Within LAK on r2SCAN geometries, an O atom (bonded to 2 In, 1 Ga and 1 Zn at 1.84 to 2.30 Å) in amorphous 2:1:2 indium-gallium-zinc oxide (quenched structure 4, no defects) (remark: such values missed their lab check; a learned potential made the glass) is found to have a nuclear quadrupole coupling constant C_Q of ¹⁷O of -3.33 MHz.
A Ga atom (bonded to 5 O; 2.75 Å from the defect) at an O vacancy (charge +2; the missing O was bonded to 1 Ga and 3 Zn; nearest metals Zn at 2.2 Å, Zn at 2.4 Å, Ga at 2.7 Å, Zn at 2.9 Å and In at 3.5 Å) in amorphous In-Ga-Zn oxide (In:Ga:Zn = 1:2:1) was studied in LAK on r2SCAN geometries (remark: such values missed their lab check; a learned potential made the glass; the sign means little, as η is near 1), where its ⁷¹Ga NMR quadrupolar coupling parameter C_Q equals 16.4 MHz.
Within ωB97M-V//ωB97X-D3(BJ), gaseous PFBr2 (name: dibromofluorophosphine) is found to have a P 3p contribution to the orbital occupied by the extra electron at the optimized anion geometry of 71 %, a Br 4p contribution to the orbital occupied by the extra electron at the optimized anion geometry of 21 %, a F 2p contribution to the orbital occupied by the extra electron at the optimized anion geometry of 6 % and a root-mean-square radius of the excess electron's orbital at the optimized anion geometry of 1.8 Å.
Within PBEsol ΔSCF on r2SCAN+rVV10 geometries, an O atom (bonded to H and C, and to Ti of the surface; donating an H bond to O) of intact adsorbed acetylacetone (enol) on clean TiN(100) surface (areal coverage of 0.86 per square nanometer) (remark: its lab check passed, but had no case like this) is found to have an O 1s core-level binding energy relative to EF (calibrated against one experimental peak) of 532.73 eV.
electron-impact cracking of SiF2(OH) gas to SiF2⁺ + OH + 2e⁻ was studied in ωB97M-V//ωB97X-D3(BJ) (remark: not checked against measurements), where its reaction threshold energy from thermochemistry at 0 K equals 13.98 eV.
Within HISS, W on In's site near the interface of amorphous Al2O3 on amorphous In3GaZn2O8 (6.5 Å into the amorphous In3GaZn2O8 from interface 1) (remark: one site in one model; the glass itself may hold the carrier; the same calculation in HSE06 missed its lab check) is found to have a trap energy ET − EV for the +3/+2 transition, with respect to the a-In3GaZn2O8 valence band of 2.49 eV.
Within r2SCAN with semicore states, a Ga atom (bonded to 4 O at 1.80 to 1.88 Å) in amorphous InGaZnO4 (quenched structure 8, no defects) (remark: such values missed their lab check; a learned potential made the glass) is found to have a ⁷¹Ga NMR quadrupolar coupling parameter C_Q of -17.3 MHz.
The reaction O-H* + HfCl4 → O-HfCl3* + HCl at a full inhibitor layer of (dimethylamino)trimethylsilane (bound by SiMe3(NMe2) + H* → SiC3H9* + C2H7N; 3.0 per nm²), less one molecule per cell, on hydroxylated m-ZrO2(-111) with 4.5 bridging OH/nm² (1.33 nm² slab cell, gas phase at 10 Pa) was studied in transition-state theory on rev-vdW-DF2//r2SCAN+rVV10 (remark: not checked against measurements; with estimated vibrations), where its Arrhenius parameter Ea for the rate constant from the adsorbed state at 250 °C equals 0.61 eV, its log10 of the first-order rate constant for reaction of the adsorbed species, in s⁻¹, at 250 °C equals 7.3, its common logarithm of the rate coefficient for the reverse process (per second) at 250 °C equals 7.5 and its log10 of the reaction probability per impingement at T = 250 °C equals 0.0.